| crystal | symmetry | functional | result | experiment |
|---|---|---|---|---|
| WReB | P4/mbm | DFT-r2SCAN | density 17.77 g cm⁻³; E_hull (compound itself excluded from the hull) 43 meV/atom; energy of cohesion 7.48 eV/atom; electronic density of states at the Fermi level N(EF) 0.47 per eV per atom | - |
| Ca2EuSiO5 | P4mm | DFT-r2SCAN | density 5.28 g cm⁻³; E_hull (compound itself excluded from the hull) 154 meV/atom; energy of cohesion 5.91 eV/atom | - |
| rock-salt europium monoxide | - | DFT-r2SCAN | density 8.67 g cm⁻³; energy of cohesion 5.54 eV/atom; electronic density of states at the Fermi level N(EF) 0.47 per eV per atom | density = 8.25 g/cm³ (halite, calculated from molar volume) |
| CuScS2 (copper scandium sulfide) | P3m1, No. 156 | DFT-PBE | density 3.90 g cm⁻³; E_hull (compound itself excluded from the hull) -28 meV/atom; energy of cohesion 4.74 eV/atom | - |